Simulation summary

According to EAM (force field), Co2NiCu2 in R3m (-1.5% biaxial strain in the (0001) plane, other dimensions held) has an elastic strain energy of 6.145 meV per atom and a mean biaxial stress (tension positive) of -5.989 GPa.
At the PBEsol level, orthorhombic manganese(II,III) oxide (Mn$_{3}$O$_{4}$) in Fdd2 (-2.4% [001] uniaxial strain) shows an elastic strain energy of 1.537 meV per atom and a uniaxial stress (tension positive) of -1.806 GPa.
According to PET-OMat-S (machine-learned potential), rhombohedral Al$_{2}$Ru$_{4}$NbTi in R$\bar{3}$m (+0.5% biaxial strain parallel to (0001)) has an elastic strain energy of 0.792 meV per atom and a mean biaxial stress (tension positive) of 1.753 GPa.
At the LDA level, Zn2STe in P3m1 (-0.75% biaxial strain in the (11-20) plane) shows an elastic strain energy of 0.995 meV per atom and a mean biaxial stress (tension positive) of -0.925 GPa.